Computed values

formula, space group, theory, volume per atom [Å³/atom]
AgGa2NaSe4, No. 82, PBEsol, 25.5